{"compound": "Ga2AlB2P5", "space_group": "R3m", "system": "R3m ordering, 29% unlike pairs", "method": "r²SCAN", "theoretical density [g/cc]": 3.395, "nearest-neighbor distance averaged over all atoms [angstrom]": 2.133, "length of lattice vector a [angstrom]": 3.600, "unit-cell parameter c [angstrom]": 89.65}
{"compound": "RbKNaAs", "space_group": "P63mc", "method": "GGA-PBEsol", "theoretical density [g/cc]": 2.755, "nearest-neighbor distance averaged over all atoms [angstrom]": 3.309, "length of lattice vector a [angstrom]": 5.348, "unit-cell parameter c [angstrom]": 10.82, "average nearest-neighbor distance at the 3-coordinate As site [angstrom]": 3.088}
{"compound": "KNaBeGeF6", "space_group": "R3", "method": "r²SCAN", "theoretical density [g/cc]": 2.690, "nearest-neighbor distance averaged over all atoms [angstrom]": 1.818, "length of lattice vector a [angstrom]": 5.543, "unit-cell parameter c [angstrom]": 17.93, "F-site bond distance averaged over the first neighbor shell [angstrom]": 1.662}
{"compound": "ZrS2", "space_group": "Pca21", "method": "GGA-PBEsol", "theoretical density [g/cc]": 4.422, "nearest-neighbor distance averaged over all atoms [angstrom]": 2.515, "length of lattice vector a [angstrom]": 6.377, "unit-cell parameter b [angstrom]": 6.014, "unit-cell parameter c [angstrom]": 6.084, "S-site bond distance averaged over the first neighbor shell [angstrom]": 2.605, "expt.": "ZrS2 (P-3m1): density 3.81 g/cm³"}
{"compound": "Fe7InCN", "space_group": "P42/mmc", "method": "GGA-PBEsol", "theoretical density [g/cc]": 8.385, "nearest-neighbor distance averaged over all atoms [angstrom]": 2.023, "length of lattice vector a [angstrom]": 5.303, "unit-cell parameter c [angstrom]": 7.488}
{"compound": "RbKNaSb", "space_group": "P-6m2", "method": "HSE", "theoretical density [g/cc]": 2.806, "nearest-neighbor distance averaged over all atoms [angstrom]": 3.499, "length of lattice vector a [angstrom]": 5.677, "unit-cell parameter c [angstrom]": 11.42, "minimum nearest-neighbour distance for Na [angstrom]": 3.277}
{"compound": "PuSi3", "space_group": "P4/mmm", "method": "GGA-PBEsol", "theoretical density [g/cc]": 8.668, "nearest-neighbor distance averaged over all atoms [angstrom]": 2.801, "length of lattice vector a [angstrom]": 4.011, "unit-cell parameter c [angstrom]": 3.909, "average nearest-neighbor distance at the 12-coordinate Si site [angstrom]": 2.812}
{"compound": "Zr2AgNiCu2In2", "space_group": "P-4m2", "method": "r²SCAN", "theoretical density [g/cc]": 8.708, "nearest-neighbor distance averaged over all atoms [angstrom]": 2.761, "length of lattice vector a [angstrom]": 4.531, "unit-cell parameter c [angstrom]": 6.555, "average nearest-neighbor distance at the 8-coordinate Ag site [angstrom]": 2.847}
{"compound": "Ti6Ga2N", "space_group": "Fm-3m", "method": "r²SCAN", "theoretical density [g/cc]": 5.490, "nearest-neighbor distance averaged over all atoms [angstrom]": 2.251, "length of lattice vector a [angstrom]": 8.108, "average nearest-neighbor distance at the 6-coordinate N site [angstrom]": 2.075}
{"compound": "KIrTe2", "space_group": "R-3m", "method": "HSE", "theoretical density [g/cc]": 7.189, "nearest-neighbor distance averaged over all atoms [angstrom]": 2.892, "length of lattice vector a [angstrom]": 4.089, "unit-cell parameter c [angstrom]": 23.29, "average nearest-neighbor distance at the 3-coordinate Te site [angstrom]": 2.686}
{"compound": "Y5Si2O12", "space_group": "C2/m", "method": "r²SCAN", "theoretical density [g/cc]": 4.981, "nearest-neighbor distance averaged over all atoms [angstrom]": 2.012, "length of lattice vector a [angstrom]": 12.06, "unit-cell parameter b [angstrom]": 5.585, "unit-cell parameter c [angstrom]": 7.172, "conventional unit-cell parameter β [deg]": 107.1}
{"compound": "cubic perovskite CsPbBr3", "system": "uniaxial [110] strain of -0.5%", "method": "r²SCAN", "theoretical density [g/cc]": 4.591, "nearest-neighbor distance averaged over all atoms [angstrom]": 3.213, "shortest Cs–X distance (X in the first shell) [angstrom]": 4.182, "distance from cesium to the furthest atom in its first coordination sphere [angstrom]": 4.218, "average transverse strain [%]": 0.188, "expt.": "unstrained CsPbBr3 (orthorhombic, Pnma): density 4.86 g/cm³"}
{"compound": "As3N5", "space_group": "C2/c", "method": "HSE", "theoretical density [g/cc]": 4.032, "nearest-neighbor distance averaged over all atoms [angstrom]": 1.725, "length of lattice vector a [angstrom]": 8.802, "unit-cell parameter b [angstrom]": 6.219, "unit-cell parameter c [angstrom]": 9.857, "conventional unit-cell parameter β [deg]": 115.8}
{"compound": "TaAu3Ni", "space_group": "C2/c", "method": "r²SCAN", "theoretical density [g/cc]": 17.18, "nearest-neighbor distance averaged over all atoms [angstrom]": 2.690, "length of lattice vector a [angstrom]": 4.885, "unit-cell parameter b [angstrom]": 13.93, "unit-cell parameter c [angstrom]": 4.881, "conventional unit-cell parameter β [deg]": 104.9}
{"compound": "MnCo2B4", "space_group": "Immm", "method": "r²SCAN", "theoretical density [g/cc]": 6.751, "nearest-neighbor distance averaged over all atoms [angstrom]": 1.897, "length of lattice vector a [angstrom]": 2.934, "unit-cell parameter b [angstrom]": 2.954, "unit-cell parameter c [angstrom]": 12.26, "average nearest-neighbor distance at the 12-coordinate Mn site [angstrom]": 2.282}
{"compound": "CoCuSb", "space_group": "F-43m", "method": "r²SCAN", "theoretical density [g/cc]": 8.116, "nearest-neighbor distance averaged over all atoms [angstrom]": 2.532, "length of lattice vector a [angstrom]": 5.847, "average nearest-neighbor distance at the 8-coordinate Sb site [angstrom]": 2.532}
{"compound": "CaIrO3-type Ga2O3", "space_group": "Cmcm", "method": "r²SCAN", "theoretical density [g/cc]": 6.715, "nearest-neighbor distance averaged over all atoms [angstrom]": 1.956, "length of lattice vector a [angstrom]": 2.782, "unit-cell parameter b [angstrom]": 9.265, "unit-cell parameter c [angstrom]": 7.193, "average nearest-neighbor distance at the 6-coordinate Ga site [angstrom]": 2.030, "expt.": "Ga2O3 (alpha, R-3c): density 6.44 g/cm³"}
{"compound": "HgCd4Te5", "space_group": "R3m", "method": "GGA-PBEsol", "theoretical density [g/cc]": 6.237, "nearest-neighbor distance averaged over all atoms [angstrom]": 2.813, "length of lattice vector a [angstrom]": 4.597, "unit-cell parameter c [angstrom]": 56.22, "average nearest-neighbor distance at the 4-coordinate Cd site [angstrom]": 2.813}
{"compound": "L21 TiFe2Al", "method": "GGA-PBEsol", "theoretical density [g/cc]": 6.496, "nearest-neighbor distance averaged over all atoms [angstrom]": 2.493, "length of lattice vector a [angstrom]": 5.756, "average nearest-neighbor distance at the 8-coordinate Fe site [angstrom]": 2.493, "expt.": "a = 5.879 Å (L2_1)"}
{"compound": "Cs4CrS4", "space_group": "I-42m", "method": "GGA-PBEsol", "theoretical density [g/cc]": 3.725, "nearest-neighbor distance averaged over all atoms [angstrom]": 2.744, "length of lattice vector a [angstrom]": 6.863, "unit-cell parameter c [angstrom]": 13.47, "S-site bond distance averaged over the first neighbor shell [angstrom]": 2.186}
{"compound": "CdZn3S2Te2", "space_group": "R3m", "method": "r²SCAN", "theoretical density [g/cc]": 5.147, "nearest-neighbor distance averaged over all atoms [angstrom]": 2.465, "length of lattice vector a [angstrom]": 4.131, "unit-cell parameter c [angstrom]": 41.13, "average nearest-neighbor distance at the 4-coordinate Zn site [angstrom]": 2.489}
{"compound": "HfSn3S5Te3", "space_group": "P3m1", "method": "r2SCAN+D3(BJ)", "theoretical density [g/cc]": 5.698, "nearest-neighbor distance averaged over all atoms [angstrom]": 2.668, "length of lattice vector a [angstrom]": 3.791, "unit-cell parameter c [angstrom]": 25.23, "average nearest-neighbor distance at the 3-coordinate Hf site [angstrom]": 2.537}
{"compound": "C13H6Te12", "space_group": "P-1", "method": "rVV10", "theoretical density [g/cc]": 4.365, "nearest-neighbor distance averaged over all atoms [angstrom]": 1.581, "length of lattice vector a [angstrom]": 7.053, "unit-cell parameter b [angstrom]": 10.28, "unit-cell parameter c [angstrom]": 18.98, "average nearest-neighbor distance at the 2-coordinate Te site [angstrom]": 2.151}
{"compound": "Cr6GaP", "space_group": "Pm-3", "method": "r²SCAN", "theoretical density [g/cc]": 7.569, "nearest-neighbor distance averaged over all atoms [angstrom]": 2.249, "length of lattice vector a [angstrom]": 4.490, "average nearest-neighbor distance at the 12-coordinate Ga site [angstrom]": 2.529}